Relaxed structures from a DFT study of these cases:
- an O vacancy with added S near the interface of amorphous SiO2 on amorphous InGaZnO4
- an O vacancy near the interface of amorphous SiO2 on amorphous InGaZnO4

They can include metastable forms and reference structures, such as a clean host or a free molecule. Learned potentials proposed many of the starting structures, and made any amorphous part.

A periodic cell (Ga20In20O150Si35Zn20), relaxed in r2SCAN:
245
Lattice="11 0 0 0 11 0 0 0 26.3236" pbc="T T T"
O 6.749 4.425 0.14
Si 9.351 9.948 0.09
O 4.666 10.241 0.08
Zn 8.71 1.868 0.154
O 7.701 10.017 0.206
O 9.97 0.438 0.326
O 6.684 1.744 0.304
Zn 0.619 5.682 0.296
O 1.895 2.279 0.494
O 4.468 3.388 0.557
O 1.702 7.356 0.637
O 1.981 10.184 0.689
Ga 6.183 0.028 0.758
O 9.749 5.89 0.961
O 6.949 7.411 1.117
O 10.097 8.991 1.16
In 0.83 0.729 1.43
In 5.707 5.788 1.379
O 8.981 3.187 1.565
Zn 2.876 3.576 1.783
O 1.1 4.612 1.909
In 8.914 7.441 1.938
Ga 1.019 8.613 1.952
Ga 10.562 3.622 2.397
O 6.024 10.613 2.513
O 4.093 5.388 2.583
Zn 7.694 2.463 2.782
O 0.288 2.013 2.943
Zn 4.52 9.385 2.888
O 5.849 2.671 3.015
O 2.664 8.513 2.981
O 0.612 10.262 3.027
O 10.926 7.473 3.137
O 6.7 5.382 3.44
O 3.531 10.963 3.523
Zn 0.725 5.731 3.596
O 8.122 8.415 3.595
O 3.284 3.03 3.653
Ga 5.01 4.169 3.737
Zn 3.56 6.912 3.706
O 8.426 0.983 3.778
Zn 7.548 10.234 3.755
O 10.155 4.566 3.918
In 5.108 1.095 4.126
Ga 2.102 10.073 4.177
In 10.473 0.704 4.375
Zn 6.726 7.151 4.437
O 5.049 8.097 4.379
O 2.21 6.017 4.84
In 8.326 4.671 4.869
In 9.824 8.136 4.89
Ga 2.552 2.254 5.144
O 1.535 0.704 5.328
O 6.368 10.808 5.304
O 7.026 3.165 5.412
O 4.746 4.741 5.484
O 9.718 10.058 5.51
O 8.288 6.667 5.611
O 1.672 9.071 5.669
O 4.217 1.885 5.942
In 7.745 1.29 6.082
O 9.853 1.687 6.142
Ga 1.633 7.313 6.113
Zn 5.284 9.166 6.088
O 10.869 6.896 6.226
Ga 3.119 4.986 6.337
O 1.831 3.504 6.416
Ga 5.681 3.648 6.742
Zn 10.808 3.232 6.823
O 9.322 4.449 6.795
O 3.972 10.229 7.003
Ga 9.321 6.251 7.203
O 2.98 6.652 7.195
In 1.925 10.559 7.247
Zn 9.886 10.889 7.249
O 6.357 8.094 7.343
O 6.195 1.963 7.541
Ga 4.617 0.859 7.595
O 6.637 4.901 7.795
O 3.975 4.068 7.907
O 8.002 10.831 7.893
O 9.224 7.994 8.031
Ga 7.635 9.035 8.223
O 0.328 0.291 8.369
O 2.931 1.282 8.52
Ga 2.465 3.088 8.469
O 8.726 2.288 8.627
Zn 5.931 6.675 8.643
O 1.359 8.862 8.596
Ga 7.998 4.003 8.69
O 0.597 3.33 8.834
O 0.706 6.34 8.864
Ga 10.758 7.912 9.037
Ga 7.144 1.256 9.188
O 9.161 5.359 9.206
In 2.687 7.309 9.155
O 5.42 0.377 9.268
Zn 10.374 1.718 9.478
Ga 10.888 4.886 9.619
O 4.575 8.007 9.68
Zn 5.027 4.03 9.783
O 6.756 3.125 9.995
O 7.326 8.984 10.042
Zn 0.941 10.089 10.18
O 3.223 3.297 10.33
O 5.646 5.735 10.366
In 5.378 9.778 10.523
O 10.552 0.234 10.845
In 3.098 1.173 10.796
O 10.579 8.401 10.819
O 7.671 0.665 10.952
O 2.8 6.447 11.067
O 2.665 10.059 11.057
In 8.866 9.893 11.169
O 9.852 2.705 11.433
O 0.433 5.115 11.372
Ga 4.638 6.872 11.372
Zn 2.345 4.531 11.528
In 7.755 2.592 11.792
O 4.711 0.569 11.956
Ga 10.885 1.379 12.331
O 1.685 1.79 12.263
O 4.975 8.594 12.283
In 0.543 7.056 12.355
Zn 10.202 4.224 12.613
O 7.636 6.05 12.641
O 8.154 4.617 12.738
O 5.929 2.744 12.937
O 7.805 9.377 12.942
In 2.947 9.285 13.039
O 4.584 5.924 13.15
Si 5.178 1.307 13.34
O 10.03 0.043 13.401
O 2.429 4.507 13.545
Zn 8.557 7.607 13.522
O 2.297 7.223 13.622
O 10.393 8.402 13.578
In 6.207 4.697 13.701
O 10.367 5.791 13.738
Ga 6.015 9.23 13.764
O 6.202 0.168 13.946
Zn 8.108 0.203 13.857
O 8.38 2.139 14.018
O 10.928 2.692 13.965
Si 3.171 5.891 14.021
O 1.387 10.159 14.023
Si 10.841 9.835 14.198
O 3.994 1.645 14.331
In 2.125 2.467 14.26
O 6.808 7.86 14.725
O 4.277 9.361 14.696
Si 9.621 2.576 14.968
Si 9.966 5.551 15.283
O 9.38 4.064 15.559
O 6.522 5.318 15.571
O 3.535 5.849 15.596
O 8.826 6.644 15.691
O 10.221 9.915 15.706
Si 7.181 6.745 15.842
O 0.321 5.739 16.12
O 9.902 1.514 16.153
O 1.889 2.128 16.241
Si 4.179 9.805 16.268
O 5.488 10.689 16.526
O 2.849 10.624 16.636
Si 9.601 0.017 16.707
O 7.987 10.883 16.707
O 4.54 3.818 16.93
Si 3.725 5.204 17.075
O 4.354 8.503 17.208
Si 2.521 1.099 17.279
O 6.786 7.313 17.293
Si 6.614 0.31 17.458
O 6.42 1.921 17.486
O 2.251 4.961 17.714
Si 0.75 5.556 17.653
O 3.883 1.579 18.036
Si 5.051 2.675 17.953
Si 5.36 7.539 18.027
O 4.553 6.142 18.103
O 10.166 10.744 18.18
O 0.705 7.046 18.287
O 10.684 4.604 18.41
O 1.502 0.883 18.516
O 6.534 10.699 18.96
Si 0.04 0.728 19.127
O 10.189 2.098 19.157
O 5.369 3.32 19.401
O 5.801 8.171 19.455
Si 10.399 3.609 19.65
O 2.669 8.158 19.677
Si 1.206 7.461 19.75
Si 5.91 9.687 20.055
O 0.195 8.508 20.448
O 9.079 4.067 20.479
O 3.148 4.179 20.524
O 4.375 10.03 20.462
O 0.189 0.13 20.614
O 0.687 3.596 20.617
O 1.31 6.13 20.649
Si 4.726 3.96 20.719
O 5.349 5.438 20.979
Si 3.353 8.885 20.961
Si 1.752 4.665 21.139
Si 0.603 9.779 21.38
O 6.75 9.759 21.418
O 2.175 9.652 21.757
O 4.032 7.702 21.856
O 4.945 2.992 21.997
Si 8.771 3.945 22.062
Si 4.989 6.442 22.196
O 7.508 2.999 22.373
O 1.823 4.758 22.748
O 8.494 5.41 22.687
O 6.389 7.02 22.702
O 10.123 3.402 22.761
O 8.84 8.019 22.832
O 10.83 9.747 22.774
Si 6.78 10.379 22.928
O 6.079 0.836 22.954
Si 6.11 2.442 22.976
Si 7.885 6.786 23.235
O 8.371 10.615 23.216
O 4.294 5.513 23.354
Si 9.422 9.409 23.43
Si 2.901 4.908 23.935
O 6.136 9.419 24.032
Si 10.503 3.329 24.329
O 0.653 2.196 24.525
O 5.831 2.961 24.485
O 2.959 3.431 24.615
O 7.756 6.688 24.856
O 2.843 0.668 24.983
O 9.03 3.013 25.009
O 10.828 4.752 25.048
O 2.429 6.051 25.007
O 9.693 9.255 25.006
O 2.943 8.825 25.072
Si 2.141 2.148 25.215
In 6.312 8.237 25.651
In 8.671 4.985 25.835
Si 3.118 10.279 25.837
Si 2.929 7.379 25.853
Si 5.816 3.103 26.108
O 4.489 7.131 26.312
